First-principles data

α-cristobalite SiO₂(101) with a single-silanol density of 4.9 nm⁻², band of the Hf-O stretch of OH bonded to Hf (mixed with the Hf-O stretch of O bonded to Hf and Si; the lower in wavenumber of 2 such; one mode per cell) at the reacting site after the step Hf-O-H* + SiH(NMe2)3 → Hf-O-SiH(NMe2)2* + HNMe2 (earlier: HfCl4 binds at O-H and loses Cl as HCl, then H2O replaces the grafted group's Cl with OH, releasing HCl (three times)), 1.6 nm² cell by rev-vdW-DF2 (remark: not checked against measurements; the product may have lower forms; less sure, as it couples to atoms that were held) → infrared intensity (per cell, field normal to the surface) 11 km/mol
β-phase Si₃N₄ (0001) surface with areal densities of 6.0 NH₂/nm² and 6.0 NH/nm², band of the N-H stretch of weakly hydrogen-bonded NH2 bonded to Si (one mode per cell) at the reacting site before the step N-HfCl2(NH2)* + NH3 → N-HfCl(NH2)2* + HCl (earlier: HfCl4 binds at N-H and loses Cl as HCl, then NH3 replaces the grafted group's Cl with NH2, releasing HCl), 1.5 nm² cell by rev-vdW-DF2 (remark: not checked against measurements) → infrared intensity (per cell, field normal to the surface) 16 km/mol
(2×1) reconstruction of clean Si(001), band of the Ge-Si stretch of SiH bonded to two Cl and Ge (one mode per cell) at the reacting site after the step SiH2Cl2(g) → SiHCl2* + H* (at neighbouring atoms of two dimers in one row (bare Ge and bare Ge)), 2.4 nm² cell by r2SCAN+rVV10 (remark: not checked against measurements; the product may have lower forms) → infrared intensity (per cell, field normal to the surface) 0.4 km/mol
clean (0001) surface of ruthenium, band of the skeletal bend at CH bonded to two C and Ru (mixed with the bend of CH bonded to two C and Ru; skeletal bend at Ru bonded to two C and 9 Ru; the higher in wavenumber of 2 such; one mode per cell) at the reacting site after the step C5H5* → C5H4* + H* (earlier: Cp is adsorbed alone), 1.0 nm² cell by r2SCAN+rVV10 (remark: not checked against measurements; the product may have lower forms) → infrared intensity (per cell, field normal to the surface) 0.0 km/mol
amorphous InGaZnO4 with 6.9 OH per nm², band of the Si-H stretch of SiH3 bonded to O (the highest in wavenumber of 3 such; one mode per cell) at the reacting site after the step O-H* + SiH3(NiPr2) → O-SiH3* + HNiPr2, 1.2 nm² cell by rev-vdW-DF2 (remark: not checked against measurements; one small patch, and a learned potential made the glass; the product may have lower forms) → infrared intensity (per cell, field normal to the surface) 35 km/mol
hydroxylated m-HfO₂(001) with 7.6 bridging OH/nm², band of the antisymmetric Mo-O stretch of O bonded to two Hf and Mo (mixed with the symmetric Hf-O stretch of O bonded to two Hf and Mo; the lower in wavenumber of 2 such; one mode per cell) at the reacting site after the step O-H* + O-MoO2Cl* → (O)2MoO2* + HCl (earlier: MoO2Cl2 binds at O-H and loses Cl as HCl), 1.1 nm² cell by r2SCAN+rVV10 (remark: not checked against measurements; the product may have lower forms; less sure, as it couples to atoms that were held) → infrared intensity (per cell, field normal to the surface) 4.1 km/mol
clean (111) surface of aluminum, band of the Al-F stretch of F bonded to Al and Mo (the lower in wavenumber of 2 such; 3 modes per cell) at the reacting site after the step MoF6 → MoF5* + F*, 1.1 nm² cell by rev-vdW-DF2 (remark: not checked against measurements; the product may have lower forms) → infrared intensity (per cell, field normal to the surface) 3.2 km/mol
hydroxylated α-Al₂O₃(0001) with a bridging OH density of 15.3 nm⁻², band of the bend of OH bonded to two Al (mixed with the rock of CH3 bonded to Si; the lower in wavenumber of 2 such; 6 modes per cell) at the reacting site before the step O-SiMe3* + TiCl4 → O-TiCl3* + SiMe3Cl (earlier: SiMe3(NMe2) binds at O-H and loses NMe2 as HNMe2), 1.4 nm² cell by rev-vdW-DF2 (remark: not checked against measurements) → infrared intensity (per cell, field normal to the surface) 76 km/mol
Ir(111), with a quarter layer of O in fcc hollows (2×2), band of the Pt-C stretch of CH3 bonded to Pt (2 modes per cell) at the reacting site after the step Pt(MeCp)Me3 → C9H15Pt* + H* (Pt(MeCp)Me3 dissociates at a C-H bond of the ring's methyl), 1.0 nm² cell by r2SCAN+rVV10 (remark: not checked against measurements; the product may have lower forms) → infrared intensity (per cell, field normal to the surface) 11 km/mol